Q: What does HSE06 hybrid DFT give for a Pt4Rh3Ru2(1 0 0) slab in C2/m, monoclinic (16.4 Å thick film)?
A: The work function Φ is 5.0 eV.

Task: estimate the HISS result for an AgCu9(0 1 0) slab in C2/m, monoclinic (3.6 Å thick film).
Answer: work function Φ 4.6 eV

Q: What does HSE06 hybrid DFT give for a Ru3Ti4W(1 1 0) slab in P4/mmm, tetragonal (4.3 Å thick film)?
A: The work function Φ is 4.1 eV.

Task: estimate the r2SCAN+D3(BJ)-ATM result for an AgCu4Zn5(1 1 0) slab in P4/mmm, tetragonal (4.0 Å thick film).
Answer: work function Φ 4.4 eV